Calculated properties

When CdMg₅S₅Se (space group P3m1) is calculated with PET-OMAD-S (machine-learned potential), the lowest optical phonon at the zone centre (negative if imaginary) is 30.06 cm⁻¹. We ran rVV10 on CoAsO4 (space group C2/m) (at 6 GPa) and found that its lowest optical phonon at the zone centre (negative if imaginary) is 217.3 cm⁻¹. We ran r²SCAN+D3(BJ) on phosphorus (P) (space group P2/m) and found that its lowest optical phonon at the zone centre (negative if imaginary) is 159.6 cm⁻¹. We ran GGA-PBEsol on BaSr₃Ni₄Si₄ (space group I4mm) (+0.75% biaxial strain in the (100) plane) and found that its lowest optical phonon at the zone centre (negative if imaginary) is 72.73 cm⁻¹.